DFT results

Ag<sub>3</sub>TaS<sub>4</sub> in #215 was studied in a fit to the RPA's screening (on r²SCAN's bands), where its range-separation parameter of the model dielectric function equals 1.20 Å⁻¹.